First-principles data

transition-state theory on r²SCAN+rVV10 run on organosilicate glass (SiCOH) with one methyl group to three Si (modelled as Si30C10O55H30), reaction Si-O + H2 → Si-H + H-O of one molecule with one Si-O bond, at one 1.61 Å bond picked as typical, with the attacked Si bonded to 4 O, and the leaving O to 2 Si at an angle of 132° to the bond (remark: not checked against measurements; the glass is a bond-switching model; no tunnelling or back reaction) finished: log₁₀(k0/s⁻¹) at 25 °C, with the zero-point term absorbed into the prefactor k0 = 9.5, intrinsic rate constant at 400 °C with the molecule in place at the bond (log10 of the value in s⁻¹) = -10.8, log10 of the reaction rate per bond in s⁻¹ at 400 °C, in equilibrium with the gas at 1 bar = -13.8, log₁₀(k0/s⁻¹) at 400 °C, with the zero-point term absorbed into the prefactor k0 = 9.6, intrinsic rate constant at 900 °C with the molecule in place at the bond (log10 of the value in s⁻¹) = -2.2, log10 of the reaction rate per bond in s⁻¹ at 900 °C, in equilibrium with the gas at 1 bar = -5.2
transition-state theory on r²SCAN+rVV10 run on non-crystalline SiCN hydrogenated to 39 at.% H (cell formula Si₃₆N₂₂C₂₈H₅₄), reaction Si-CH3 + HF → Si-F + CH4 of one molecule with one Si-CH3 bond, at one 1.87 Å bond picked as typical, with the attacked Si bonded to 1 H and 3 C, and the leaving C to 3 H and 1 Si at angles of 105°, 113° and 114° to the bond (remark: not checked against measurements; the glass is a bond-switching model; no tunnelling or back reaction) finished: log₁₀(k0/s⁻¹) at 900 °C, with the zero-point term absorbed into the prefactor k0 = 13.0
transition-state theory on r²SCAN+rVV10 run on amorphous SiO2, reaction Si-O + H2S → Si-SH + H-O of one molecule with one Si-O bond, at one 1.62 Å bond picked as typical, with the attacked Si bonded to 4 O, and the leaving O to 2 Si at an angle of 128° to the bond (remark: not checked against measurements; a learned potential made the glass; no tunnelling or back reaction) finished: log₁₀(k0/s⁻¹) at 25 °C, with the zero-point term absorbed into the prefactor k0 = 14.1, intrinsic rate constant at 400 °C with the molecule in place at the bond (log10 of the value in s⁻¹) = 2.4, log10 of the reaction rate per bond in s⁻¹ at 400 °C, in equilibrium with the gas at 1 bar = -9.8, log₁₀(k0/s⁻¹) at 400 °C, with the zero-point term absorbed into the prefactor k0 = 13.3, intrinsic rate constant at 900 °C with the molecule in place at the bond (log10 of the value in s⁻¹) = 6.8, log10 of the reaction rate per bond in s⁻¹ at 900 °C, in equilibrium with the gas at 1 bar = -3.4
transition-state theory on r²SCAN+rVV10 run on P-doped silica glass (PSG, atomic P/Si = 1/8, Si₃₂P₄O₇₄ supercell), reaction Si-O + HF → Si-F + H-O of one molecule with one Si-O bond, at one 1.62 Å bond picked for a low transition state, with the attacked Si bonded to 4 O, and the leaving O to 2 Si at an angle of 132° to the bond (remark: not checked against measurements; the glass is a bond-switching model; no tunnelling or back reaction) finished: log₁₀(k0/s⁻¹) at 900 °C, with the zero-point term absorbed into the prefactor k0 = 12.4
transition-state theory on r²SCAN+rVV10 run on H-free a-SiO_xC_y with 9 at.% C (cell composition Si₄₂C₁₀O₆₄), reaction Si-O + H2 → Si-H + H-O of one molecule with one Si-O bond, at one 1.68 Å bond picked for a low product, with the attacked Si bonded to 3 O and 1 C, and the leaving O to 2 Si at an angle of 125° to the bond (remark: not checked against measurements; the glass is a bond-switching model; no tunnelling or back reaction) finished: log₁₀(k0/s⁻¹) at 900 °C, with the zero-point term absorbed into the prefactor k0 = 9.1
transition-state theory on r²SCAN+rVV10 run on low-k organosilicate glass (SiCOH) with a 2:3 CH3:Si ratio (Si₂₇C₁₈O₄₅H₅₄ supercell), reaction Si-CH3 + HCl → Si-Cl + CH4 of one molecule with one Si-CH3 bond, at one 1.84 Å bond picked as typical, with the attacked Si bonded to 3 O and 1 C, and the leaving C to 3 H and 1 Si at angles of 111°, 111° and 111° to the bond (remark: not checked against measurements; the glass is a bond-switching model; no tunnelling or back reaction) finished: log₁₀(k0/s⁻¹) at 25 °C, with the zero-point term absorbed into the prefactor k0 = 13.0, intrinsic rate constant at 400 °C with the molecule in place at the bond (log10 of the value in s⁻¹) = -1.5, log10 of the reaction rate per bond in s⁻¹ at 400 °C, in equilibrium with the gas at 1 bar = -7.1, log₁₀(k0/s⁻¹) at 400 °C, with the zero-point term absorbed into the prefactor k0 = 12.9, intrinsic rate constant at 900 °C with the molecule in place at the bond (log10 of the value in s⁻¹) = 4.6, log10 of the reaction rate per bond in s⁻¹ at 900 °C, in equilibrium with the gas at 1 bar = -1.6
transition-state theory on r²SCAN+rVV10 run on Si₄₀C₄₄H₆₀ model of a-SiC:H at 42 at% H, reaction Si-CH3 + HF → Si-F + CH4 of one molecule with one Si-CH3 bond, at one 1.88 Å bond picked as typical, with the attacked Si bonded to 4 C, and the leaving C to 3 H and 1 Si at angles of 106°, 108° and 120° to the bond (remark: not checked against measurements; the glass is a bond-switching model; no tunnelling or back reaction) finished: log₁₀(k0/s⁻¹) at 900 °C, with the zero-point term absorbed into the prefactor k0 = 13.3
transition-state theory on r²SCAN+rVV10 run on SiN:H (amorphous, H content 20 at.%, model Si₄₄N₆₂H₂₆), reaction Si-N + NH3 → Si-NH2 + H-N of one molecule with one Si-N bond, at one 1.75 Å bond picked as typical, with the attacked Si bonded to 4 N, and the leaving N to 3 Si at angles of 116° and 125° to the bond (remark: not checked against measurements; the glass is a bond-switching model; the attacked bond doesn't fully break; no tunnelling or back reaction) finished: log₁₀(k0/s⁻¹) at 25 °C, with the zero-point term absorbed into the prefactor k0 = 14.1, intrinsic rate constant at 400 °C with the molecule in place at the bond (log10 of the value in s⁻¹) = -10.2, log10 of the reaction rate per bond in s⁻¹ at 400 °C, in equilibrium with the gas at 1 bar = -16.9, log₁₀(k0/s⁻¹) at 400 °C, with the zero-point term absorbed into the prefactor k0 = 13.1, intrinsic rate constant at 900 °C with the molecule in place at the bond (log10 of the value in s⁻¹) = -0.6, log10 of the reaction rate per bond in s⁻¹ at 900 °C, in equilibrium with the gas at 1 bar = -7.7